DFT results

r²SCAN run on rhombohedral Ti2Co3Cu (space group R-3m, no. 166) (remark: doubtful) finished: theoretical bandgap energy = 0.00 eV
r²SCAN run on orthorhombic Cu7PtAu (space group Imm2, no. 44) finished: maximum distance from Au to its first-shell neighbors = 2.723 Å
PBEsol run on trigonal Zr2PdMn3Al2 (space group P3m1, no. 156), ISPIN = 1 finished: cell volume per atom = 15.3 Å3/atom
HSE06+D3(BJ) run on monoclinic LuInCl6 (space group C2/c, no. 15) finished: theoretical bandgap energy = 5.02 eV
PBEsol run on rhombohedral Sr2La2NiW2O12 (space group R-3m, no. 166) finished: cell volume per atom = 12.3 Å3/atom
PBEsol run on monoclinic Ta6W (space group C2/m, no. 12), under biaxial strain of +4.5% in the (010) plane, other dimensions fixed finished: density of states N(E) averaged over approximately EF ± 0.2 eV = 1.225 states/eV per atom, total energy per atom referenced to zero strain = 92.65 meV per atom, average in-plane normal stress (+ tensile, − compressive) = 17.27 GPa
r²SCAN run on monoclinic Na2Li2MoO4 (space group C2/m, no. 12) finished: E_f = -1.93 eV per atom
rev-vdW-DF2 run on hexagonal WV2S4Se2 (space group P-6m2, no. 187) finished: cell volume per atom = 18.6 Å3/atom
MACE-MPA-0 (machine-learned potential) run on trigonal Zr6C (space group P-31m, no. 162) finished: C44 = 28.57 GPa, Poisson's ratio (Voigt–Reuss–Hill average) = 0.348, longitudinal sound velocity vl (polycrystalline) = 4.665 km s⁻¹, S-wave velocity of the polycrystalline material = 2.253 km s⁻¹, elastic-constant Debye temperature TD = 273.9 K
MACE-MPA-0 (machine-learned potential) run on triclinic FeRuGa (space group P1, no. 1) finished: E_f = -0.08 eV per atom
r²SCAN run on MnP-type MoAs, [001]–[010] shear strain: +6.75% finished: density of states N(E) averaged over approximately EF ± 0.2 eV = 0.541 states/eV per atom, total energy per atom referenced to zero strain = 14.87 meV per atom, tangential stress = 4.256 GPa
r²SCAN+D3(BJ) run on C6Br6 (space group P21/c) finished: cell volume per atom = 21.0 Å3/atom